{"compound": "tin mercury sulfide SnHgS₂", "space_group": "C2, no. 5", "method": "GGA-PBEsol", "formation energy [eV/atom]": -0.26}
{"compound": "AlIn₂Se₂S₂", "space_group": "C2/m, no. 12", "method": "SCAN", "remark": "doubtful: it includes the strain energy of another functional's geometry", "formation energy [eV/atom]": -0.68}
{"compound": "Mg-Rh-Cu compound Mg₃Rh₂Cu", "space_group": "Cmmm, no. 65", "method": "LDA", "remark": "doubtful: it includes the strain energy of another functional's geometry", "formation energy [eV/atom]": -0.37}
{"compound": "Mg-Ru-Al compound Mg₂RuAl", "space_group": "P6₃/mmc, no. 194", "method": "r²SCAN", "formation energy [eV/atom]": -0.22}
{"compound": "Ta-Nb-Pt compound Ta₃NbPt", "space_group": "Cm, no. 8", "method": "GGA-PBEsol", "formation energy [eV/atom]": -0.27}
{"compound": "titanium niobium vanadium silicide Ti₄NbV₃Si₄", "space_group": "I4̄2m, no. 121", "method": "GGA-PBEsol", "formation energy [eV/atom]": -0.69}
{"compound": "Sc-Ni-Ag compound Sc₂NiAg", "space_group": "Fm3̄m, no. 225", "method": "r²SCAN", "formation energy [eV/atom]": -0.33}
{"compound": "Ca-Mg-Ni compound CaMgNi₄", "space_group": "F4̄3m, no. 216", "method": "LDA", "remark": "doubtful: it includes the strain energy of another functional's geometry", "formation energy [eV/atom]": -0.21}
{"compound": "yttrium scandium indium nitride YSc₄InN₆", "space_group": "Pmmm, no. 47", "method": "PET-OMAD-S+D3(BJ) (machine-learned potential)", "formation energy [eV/atom]": -1.77}
{"compound": "Ga₇PSb₆", "space_group": "I4̄m2, no. 119", "method": "r²SCAN", "formation energy [eV/atom]": -0.24}
{"compound": "MgHgS2", "space_group": "P3m1", "method": "SevenNet-0 (machine-learned potential)", "formation energy [eV/atom]": -0.75}
{"compound": "Ta-Zn-Rh-Al compound TaZnRhAl", "space_group": "F4̄3m, no. 216", "method": "r²SCAN+SOC", "formation energy [eV/atom]": -0.37}
{"compound": "ordered SnS₀.₅Se₀.₅Te", "space_group": "P3m1, no. 156", "method": "HSE06+D3(BJ)", "formation energy [eV/atom]": -0.28}
{"compound": "Sr-Pt-Zn compound SrPt₂Zn₃", "space_group": "P6/mmm, no. 191", "method": "MS-PBEl", "formation energy [eV/atom]": -0.58}
{"compound": "Cu3Au-type ZrIr₃", "method": "PET-OMAD-S (machine-learned potential)", "formation energy [eV/atom]": -0.74}
{"compound": "In4N2PAs", "space_group": "Pmm2", "method": "r²SCAN+rVV10", "remark": "doubtful: it includes the strain energy of another functional's geometry", "formation energy [eV/atom]": -0.08}